Task: estimate the PBE result for the (100) surface of FeCo4 (C2/m) (10.7 Å film).
Answer: D(E) averaged from about 0.2 eV below to about 0.2 eV above EF 0.965 states/eV per atom, spin polarisation near the Fermi level -67.48 % and maximum spin magnetic moment on a single atom 2.701 Bohr magnetons

Task: estimate the LDA result for the (110) surface of FeCoB (Fmmm) (3.5 Å film).
Answer: D(E) averaged from about 0.2 eV below to about 0.2 eV above EF 0.911 states/eV per atom, spin polarisation near the Fermi level -47.47 % and maximum spin magnetic moment on a single atom 2.579 Bohr magnetons

Q: What does PBE give for FePtSi4 (R-3m)?
A: The D(E) averaged from about 0.2 eV below to about 0.2 eV above EF is 0.439 states/eV per atom.

Task: estimate the PBEsol result for GaLu2Mg (Fm-3m).
Answer: D(E) averaged from about 0.2 eV below to about 0.2 eV above EF 0.610 states/eV per atom and average band velocity magnitude at EF 3.769 10⁵ m/s

Task: estimate the PBEsol result for the (001) surface of CuS2 (Pa-3) (5.7 Å film).
Answer: D(E) averaged from about 0.2 eV below to about 0.2 eV above EF 0.826 states/eV per atom

Q: What does LDA give for the (100) surface of LiFeP (P4/nmm) (3.6 Å film) (remark: doubtful)?
A: The D(E) averaged from about 0.2 eV below to about 0.2 eV above EF is 1.024 states/eV per atom.

Task: estimate the PBEsol result for the (100) face of Hf4N3 (I4/mmm) (slab thickness = 6.7 Å).
Answer: D(E) averaged from about 0.2 eV below to about 0.2 eV above EF 0.531 states/eV per atom

Q: What does PBEsol give for ZrTiGe2Si2 (C2)?
A: The D(E) averaged from about 0.2 eV below to about 0.2 eV above EF is 0.345 states/eV per atom.

Task: estimate the r2SCAN result for the (100) face of Ge2LaPd2 (I4/mmm) (slab thickness = 6.6 Å).
Answer: D(E) averaged from about 0.2 eV below to about 0.2 eV above EF 0.843 states/eV per atom

Task: estimate the PBE result for the (110) face of FeMnV2 (P4/mmm) (slab thickness = 6.0 Å) (remark: doubtful).
Answer: D(E) averaged from about 0.2 eV below to about 0.2 eV above EF 1.015 states/eV per atom, spin polarisation near the Fermi level -30.29 % and maximum spin magnetic moment on a single atom 1.125 Bohr magnetons

Q: What does AM05 give for the (0001) face of Bi3Na (P63/mmc) (slab thickness = 11.2 Å)?
A: The D(E) averaged from about 0.2 eV below to about 0.2 eV above EF is 0.645 states/eV per atom.

Task: estimate the RPBE result for a (100) film of TiNiSi2 (about 8 Å thick (on the ordered crystal's own axes), with Hf for the outermost Ti).
Answer: D(E) averaged from about 0.2 eV below to about 0.2 eV above EF 0.393 states/eV per atom

Task: estimate the PBE result for the (010) surface of Ti6CN5 (C2/m) (13.6 Å film).
Answer: D(E) averaged from about 0.2 eV below to about 0.2 eV above EF 0.401 states/eV per atom

Q: What does LDA give for a free-standing 2D crystal of CuSe (Pmmn) (thickness of 4 layers)?
A: The D(E) averaged from about 0.2 eV below to about 0.2 eV above EF is 0.426 states/eV per atom.

Task: estimate the r2SCAN result for a film, in (10-11) orientation, of OTi2 (around 11 Å in thickness).
Answer: D(E) averaged from about 0.2 eV below to about 0.2 eV above EF 0.534 states/eV per atom

Task: estimate the r2SCAN result for a film, in (001) orientation, of Si2Ti (thickness ≈ 11 Å, Ta substituted for the outermost Ti).
Answer: D(E) averaged from about 0.2 eV below to about 0.2 eV above EF 0.662 states/eV per atom